r2SCAN gives Mg₄NiAu₂ in R3̄m an average partial charge on magnesium by Bader partitioning of 1.56 e, an average partial charge on nickel by Bader partitioning of -1.02 e and an average partial charge on gold by Bader partitioning of -2.61 e.
r2SCAN gives La₃InSi in Fmm2 an average partial charge on lanthanum by Bader partitioning of 1.18 e, an average partial charge on indium by Bader partitioning of -1.61 e and an average partial charge on silicon by Bader partitioning of -1.92 e.
r2SCAN+rVV10 gives C₅H₆ClCrNO₃ in Cc an average partial charge on nitrogen by Bader partitioning of -1.36 e, an average partial charge on hydrogen by Bader partitioning of 0.21 e, an average partial charge on chromium by Bader partitioning of 2.09 e, an average partial charge on carbon by Bader partitioning of 0.20 e, an average partial charge on oxygen by Bader partitioning of -0.81 e and an average partial charge on chlorine by Bader partitioning of -0.54 e.
r2SCAN+U gives Na3Ag3CuCl8 in C2/m an average partial charge on sodium by Bader partitioning of 0.88 e, an average partial charge on silver by Bader partitioning of 0.62 e, an average partial charge on copper by Bader partitioning of 1.03 e and an average partial charge on chlorine by Bader partitioning of -0.69 e.
r2SCAN predicts that ZrPd₅ in C2/m has an average partial charge on zirconium by Bader partitioning of 1.83 e and an average partial charge on palladium by Bader partitioning of -0.37 e.
r2SCAN predicts that Sc₃Ir₂Zn₃ in P6̄2m has an average partial charge on scandium by Bader partitioning of 1.58 e, an average partial charge on iridium by Bader partitioning of -1.92 e and an average partial charge on zinc by Bader partitioning of -0.30 e.
r2SCAN predicts that HfPd₉Zn₂ in P4/mmm has an average partial charge on hafnium by Bader partitioning of 1.87 e, an average partial charge on palladium by Bader partitioning of -0.33 e and an average partial charge on zinc by Bader partitioning of 0.55 e.
r2SCAN predicts that MoNi14Ga in P4/mmm has an average partial charge on molybdenum by Bader partitioning of 0.74 e, an average partial charge on nickel by Bader partitioning of -0.09 e and an average partial charge on gallium by Bader partitioning of 0.50 e.
r2SCAN gives Rb2CaHgF6 in Fm-3m an average partial charge on rubidium by Bader partitioning of 0.91 e, an average partial charge on calcium by Bader partitioning of 1.66 e, an average partial charge on mercury by Bader partitioning of 1.32 e and an average partial charge on fluorine by Bader partitioning of -0.80 e.
r2SCAN+rVV10 gives PdTeSe₄ in C2/m an average partial charge on palladium by Bader partitioning of 0.20 e, an average partial charge on tellurium by Bader partitioning of 0.45 e and an average partial charge on selenium by Bader partitioning of -0.16 e.
r2SCAN+U predicts that GaGeMoO₆ in P4₂nm has an average partial charge on gallium by Bader partitioning of 2.05 e, an average partial charge on germanium by Bader partitioning of 2.57 e, an average partial charge on molybdenum by Bader partitioning of 2.72 e and an average partial charge on oxygen by Bader partitioning of -1.22 e.
r2SCAN+U predicts that Zn₂TaMoO₆ in P2₁/m has an average partial charge on zinc by Bader partitioning of 1.35 e, an average partial charge on tantalum by Bader partitioning of 3.01 e, an average partial charge on molybdenum by Bader partitioning of 2.01 e and an average partial charge on oxygen by Bader partitioning of -1.29 e.
r2SCAN gives CuSb2 in Pnnm an average partial charge on copper by Bader partitioning of -0.14 e and an average partial charge on antimony by Bader partitioning of 0.07 e.
r2SCAN gives FrY(CO₃)₂ in C2/c an average partial charge on francium by Bader partitioning of 0.92 e, an average partial charge on yttrium by Bader partitioning of 2.37 e, an average partial charge on carbon by Bader partitioning of 2.35 e and an average partial charge on oxygen by Bader partitioning of -1.33 e.
r2SCAN predicts that SrAu₂Zn₃ in C2/m has an average partial charge on strontium by Bader partitioning of 1.45 e, an average partial charge on gold by Bader partitioning of -1.12 e and an average partial charge on zinc by Bader partitioning of 0.26 e.
r2SCAN predicts that La₃CoSn₃ in C2/m has an average partial charge on lanthanum by Bader partitioning of 1.32 e, an average partial charge on cobalt by Bader partitioning of -0.35 e and an average partial charge on tin by Bader partitioning of -1.20 e.
r2SCAN+rVV10 gives BaRhAgSb₂ in P4/nmm an average partial charge on barium by Bader partitioning of 1.27 e, an average partial charge on rhodium by Bader partitioning of -0.76 e, an average partial charge on silver by Bader partitioning of -0.18 e and an average partial charge on antimony by Bader partitioning of -0.17 e.
r2SCAN gives ordered Sr₀.₂₅Ca₀.₇₅Al₂ in R3m an average partial charge on strontium by Bader partitioning of 1.18 e, an average partial charge on calcium by Bader partitioning of 1.28 e and an average partial charge on aluminum by Bader partitioning of -0.63 e.
r2SCAN gives Pd₆Zn₂B in Fm3̄m an average partial charge on palladium by Bader partitioning of -0.26 e, an average partial charge on zinc by Bader partitioning of 0.58 e and an average partial charge on boron by Bader partitioning of 0.41 e.
r2SCAN+rVV10 predicts that Rb6SeI2Br2 in C2/m has an average partial charge on rubidium by Bader partitioning of 0.81 e, an average partial charge on selenium by Bader partitioning of -1.51 e, an average partial charge on iodine by Bader partitioning of -0.84 e and an average partial charge on bromine by Bader partitioning of -0.85 e.
r2SCAN gives Mo₃AlB₄ in Pmmm an average partial charge on molybdenum by Bader partitioning of 0.44 e, an average partial charge on aluminum by Bader partitioning of 1.77 e and an average partial charge on boron by Bader partitioning of -0.77 e.
r2SCAN predicts that La2Mg6In3 in P-62m has an average partial charge on lanthanum by Bader partitioning of 1.38 e, an average partial charge on magnesium by Bader partitioning of 1.05 e and an average partial charge on indium by Bader partitioning of -2.82 e.
r2SCAN predicts that Zr₆PdSn₂ in P6̄2m has an average partial charge on zirconium by Bader partitioning of 0.97 e, an average partial charge on palladium by Bader partitioning of -2.30 e and an average partial charge on tin by Bader partitioning of -1.77 e.
r2SCAN gives RbCdIn₆ in P4/mmm an average partial charge on rubidium by Bader partitioning of 0.73 e, an average partial charge on cadmium by Bader partitioning of -0.22 e and an average partial charge on indium by Bader partitioning of -0.09 e.